DFT results

| crystal | system | theory | remark | result |
|---|---|---|---|---|
| amorphous Si$_{3}$N$_{4}$ surface with 4.3 NH$_{2}$ nm⁻² and 4.3 NH nm⁻² | reaction N-H* + APTES → N-Si(OEt)2(C3H8N)* + EtOH (APTES = (3-aminopropyl)triethoxysilane), 1.16 nm² supercell | HSE06-D3(BJ)//r2SCAN+rVV10 | r2SCAN+rVV10 missed its lab check on barriers; a higher saddle may lie on the way; its edge-sharing tetrahedra may be unusually reactive; one patch of a glass that a learned potential made; the slab has a lower form | E$_{TS}$ − E(separated reactants) 0.04 eV |
| amorphous SiO$_{2}$ with 4.1 OH/nm² | reaction [C2H3O2]* + HfCpCl3 → Cl* + [C2H3O2]Hf(C5H5)Cl2 (HfCpCl3 = trichloro(cyclopentadienyl)hafnium) at a full inhibitor layer of acetic acid (bound by AcOH + OH* → C2H3O2* + H2O; 3.4 per nm²), less one molecule per cell,, 1.45 nm² supercell | rev-vdW-DF2//r2SCAN+rVV10 | not checked against measurements; an unconfirmed saddle; one patch of a glass that a learned potential made; the slab has a lower form | E$_{TS}$ − E(separated reactants) 0.29 eV; ΔE‡ (from the adsorbed state) 1.06 eV |
| bare W(110) | reaction [C2H3O2]* + Mo(MeCp)(CO)2(NO) → [C2H3O2]Mo(MeCp)(CO)(NO)* + CO (Mo(MeCp)(CO)2(NO) = dicarbonyl(methylcyclopentadienyl)(nitrosyl)molybdenum) at a full inhibitor layer of acetic acid (bound by AcOH → C2H3O2* + ½ H2; 7.4 per nm²), 1.48 nm² cell | r2SCAN+rVV10 | not checked against measurements; an unconfirmed saddle | E$_{TS}$ − E(separated reactants) 1.23 eV; ΔE‡ (from the adsorbed state) 1.76 eV |
| low-k organosilicate glass (SiCOH) with a 2:3 CH3:Si ratio (Si$_{27}$C$_{18}$O$_{45}$H$_{54}$ supercell) | reaction Si-O + H2O → Si-OH + H-O of one molecule with one Si-O bond, single 1.63 Å bond picked for low TS energy, attacked Si 4-fold coordinated by O, leaving O 2-fold coordinated by Si, bond angle at that O 126° | PBE0-D3(BJ) on r2SCAN+rVV10 geometries | barely checked against measurements; the glass is a bond-switching model; probably about 0.2 eV too low, to judge by coupled cluster on molecules | reaction barrier measured from the free molecule and the empty glass 0.94 eV; reaction barrier measured from the molecule's most stable state beside the bond 1.35 eV |
| bare TiN(100) | reaction [C2H3O2]* + Mo(PhEt)2 → [C2H3O2]Mo(PhEt)* + PhEt (Mo(PhEt)2 = bis(ethylbenzene)molybdenum) at a full inhibitor layer of acetic acid (bound by AcOH → C2H3O2* + ½ H2; 5.6 per nm²), 1.78 nm² cell | optB88-vdW//r2SCAN+rVV10 | not checked against measurements; a spectator ligand has slipped on or left its metal; an unconfirmed saddle | E$_{TS}$ − E(separated reactants) 2.85 eV; ΔE‡ (from the adsorbed state) 3.59 eV |
| bare Mo(110) | reaction Mo(NtBu)2(NMe2)2 → Mo(NtBu)2(NMe2)* + NMe2* (Mo(NtBu)2(NMe2)2 = bis(tert-butylimido)bis(dimethylamido)molybdenum) at a full inhibitor layer of trimethoxy(propyl)silane (bound by Si(nPr)(OMe)3 → SiC5H13O2* + CH2O* + ½ H2; 2.0 per nm²), 1.54 nm² cell | rev-vdW-DF2//r2SCAN+rVV10 | not checked against measurements; the inhibitors move aside, over an unknown barrier | E$_{TS}$ − E(separated reactants) 2.08 eV; ΔE‡ (from the adsorbed state) 2.85 eV; shift of the transition-state energy by the inhibitor, inhibited less uninhibited surface, each at its best site 6.10 eV |
| bare (0001) face of ruthenium | reaction RuO4 → RuO3* + O* at a full inhibitor layer of butylamine (bound by BuNH2 → C4H10N* + ½ H2; 2.5 per nm²), 1.57 nm² supercell | r2SCAN+rVV10 | not checked against measurements; from a constrained structure, not a true saddle | E$_{TS}$ − E(separated reactants) -4.89 eV; ΔE‡ (from the adsorbed state) 0.42 eV; shift of the transition-state energy by the inhibitor, inhibited less uninhibited surface, each at its best site 0.37 eV |
| amorphous HfO$_{2}$ with 6.7 OH/nm² | reaction O-H* + HfCp2Cl2 → O-Hf(C5H5)2Cl* + HCl (HfCp2Cl2 = dichlorobis(cyclopentadienyl)hafnium) at a full inhibitor layer of bis(dimethylamino)dimethylsilane (bound by SiMe2(NMe2)2 + H* → SiC4H12N* + C2H7N; 1.7 per nm²), 1.19 nm² supercell | ωB97M-V//r2SCAN+rVV10 | not checked against measurements; from a constrained structure, not a true saddle; one patch of a glass that a learned potential made | E$_{TS}$ − E(separated reactants) 0.54 eV; ΔE‡ (from the adsorbed state) 1.33 eV; shift of the transition-state energy by the inhibitor, inhibited less uninhibited surface, each at its best site 1.16 eV |
| hydroxylated m-ZrO$_{2}$(-111) (4.5 bridging OH nm⁻²) | reaction O-H* + SiH(NMe2)3 → O-SiH(NMe2)2* + HNMe2 (first ligand exchange), 1.33 nm² surface cell | rev-vdW-DF2//r2SCAN+rVV10 | r2SCAN+rVV10 missed its lab check on barriers | saddle-point energy relative to the separated reactants -0.33 eV; reverse activation energy from the adsorbed products 0.65 eV; effective energy barrier including the desorption step (largest climb from any state to any later state) 0.57 eV |
| a-SiCN:H (21 at.% H, Si$_{46}$N$_{32}$C$_{26}$H$_{28}$) | reaction Si-N + H2O → Si-OH + H-N of one molecule with one Si-N bond, cleavage of one 1.84 Å bond selected for a low-lying TS, attacked Si coordinated to 1 N and 3 C, departing N to 3 Si at 84° and 132° relative to the cleaved bond | r2SCAN+rVV10 | barely checked against measurements; the glass is a bond-switching model; this glass's gap and easiest reactions may be those of defects; probably about 0.2 eV too low, to judge by coupled cluster on molecules | reaction barrier measured from the free molecule and the empty glass -0.02 eV; reaction barrier measured from the molecule's most stable state beside the bond 0.45 eV |
| amorphous Al$_{2}$O$_{3}$ with 7.2 OH/nm² | reaction O-[C4H12NSi]* + MoO2Br2 → O-MoOBr2(O[C4H12NSi])* at a full inhibitor layer of bis(dimethylamino)dimethylsilane (bound by SiMe2(NMe2)2 + H* → SiC4H12N* + C2H7N; 1.8 per nm²), 1.11 nm² supercell | r2SCAN+rVV10 | not checked against measurements; from a constrained structure, not a true saddle; one patch of a glass that a learned potential made; the slab has a lower form | E$_{TS}$ − E(separated reactants) 1.09 eV; ΔE‡ (from the adsorbed state) 2.41 eV |
| OSG (SiCOH) with a Si-CH$_{2}$-Si to Si-O-Si ratio of 1:3 (Si$_{32}$C$_{16}$O$_{48}$H$_{32}$ cell) | reaction Si-O + HCl → Si-Cl + H-O of one molecule with one Si-O bond, site selected as typical, Si–O distance 1.62 Å, first shell of 4 O for the attacked Si and 2 Si for the leaving O, Si–O–Si = 144° | r2SCAN+rVV10 | barely checked against measurements; the glass is a bond-switching model; probably about 0.2 eV too low, to judge by coupled cluster on molecules; the attacked bond doesn't fully break | reaction barrier measured from the free molecule and the empty glass 1.41 eV; reaction barrier measured from the molecule's most stable state beside the bond 1.76 eV |
| bare (111) face of copper | reaction [C5H4N]* + Ru(tmm)(CO)3 → [C5H4N]Ru(tmm)(CO)2* + CO (Ru(tmm)(CO)3 = tricarbonyl(trimethylenemethane)ruthenium) at a full inhibitor layer of pyridine (bound by pyridine → C5H4N* + ½ H2; 4.7 per nm²), 1.48 nm² supercell | rev-vdW-DF2//r2SCAN+rVV10 | not checked against measurements; from a constrained structure, not a true saddle | E$_{TS}$ − E(separated reactants) 2.85 eV; ΔE‡ (from the adsorbed state) 3.28 eV |
| stepped Si(001)-2x1:Cl surface, SB steps, rebonded edge structure | reaction SiH3(g) + Cl* → SiH3Cl(g) (abstraction by a radical) at a surface Si atom that is rebonded to a step, 4.73 nm² surface cell | rev-vdW-DF2//r2SCAN+rVV10 | r2SCAN+rVV10 missed its lab check on barriers; a barrierless path may exist | saddle-point energy relative to the separated reactants -0.69 eV; reverse activation energy from the adsorbed products 0.17 eV; effective energy barrier including the desorption step (largest climb from any state to any later state) 0.37 eV |
| amorphous TiO$_{2}$ with 4.1 OH/nm² | reaction O-H* + MoO2Cl2 → O-MoO2Cl* + HCl at a full inhibitor layer of trimethoxy(propyl)silane (bound by Si(nPr)(OMe)3 + H* → SiC5H13O2* + CH4O; 2.0 per nm²), less one molecule per cell,, 1.46 nm² supercell | rev-vdW-DF2//r2SCAN+rVV10 | not checked against measurements; one patch of a glass that a learned potential made | E$_{TS}$ − E(separated reactants) 0.00 eV; ΔE‡ (from the adsorbed state) 0.97 eV; shift of the transition-state energy by the inhibitor, inhibited less uninhibited surface, each at its best site 0.62 eV; reaction energy with the products still adsorbed, referenced to the separated reactants -0.47 eV; reaction energy from the separated reactants to the separated products -0.04 eV |
| model native oxide of W: a-WO$_{3}$, 4.1 OH nm⁻² | reaction O-H* + Hf(NMe2)4 → O-Hf(NMe2)3* + HNMe2 (Hf(NMe2)4 = tetrakis(dimethylamido)hafnium) at a full inhibitor layer of trimethoxy(propyl)silane (bound by Si(nPr)(OMe)3 + H* → SiC5H13O2* + CH4O; 2.0 per nm²), less one molecule per cell,, 1.46 nm² supercell | r2SCAN+rVV10 | not checked against measurements; from a constrained structure, not a true saddle; one patch of a glass that a learned potential made | E$_{TS}$ − E(separated reactants) -0.71 eV; ΔE‡ (from the adsorbed state) 0.37 eV; shift of the transition-state energy by the inhibitor, inhibited less uninhibited surface, each at its best site 0.69 eV |
| clean C54-TiSi$_{2}$(001) surface | reaction Hf(NMe2)4 → Hf(NMe2)3* + NMe2* (Hf(NMe2)4 = tetrakis(dimethylamido)hafnium) at a full inhibitor layer of butanal (bound by butanal → C4H7O* + H*; 3.8 per nm²), less one molecule per cell,, 1.57 nm² supercell | r2SCAN+rVV10 | not checked against measurements; from a constrained structure, not a true saddle; the inhibitors move aside, over an unknown barrier; the slab has a lower form | E$_{TS}$ − E(separated reactants) 0.95 eV; ΔE‡ (from the adsorbed state) 1.97 eV; shift of the transition-state energy by the inhibitor, inhibited less uninhibited surface, each at its best site 3.77 eV |
| wurtzite CoO(0001) with 5.7 bridging OH per nm² (a model of cobalt's native oxide) | reaction O-H* + HfCp(OMe)3 → O-Hf(OMe)3* + CpH (HfCp(OMe)3 = (cyclopentadienyl)trimethoxohafnium), 1.40 nm² cell | optB88-vdW//r2SCAN+rVV10 | r2SCAN+rVV10 missed its lab check on barriers; other bonds change too; this method nearly closes the oxide's gap | E$_{TS}$ − E(separated reactants) -1.47 eV |